Calculated properties

HSE06 ΔSCF on r2SCAN+rVV10 geometries predicts that a surface Ga atom (bonded to 3 As, and to Cl of the adsorbate; 0.4 Å below the adsorbate-free surface's top heavy atom; one of 2 alike) beside intact adsorbed TiCl4 on clean (110)-oriented GaAs surface (coverage 0.74 per nm²) (remark: its lab check passed, but had no case like this; its calibration, in a metal, may not carry over) has a Ga 2p3/2 core-level binding energy (CLBE, from the surface's pre-adsorption vacuum level, aligned to one measured peak) of 1122.19 eV.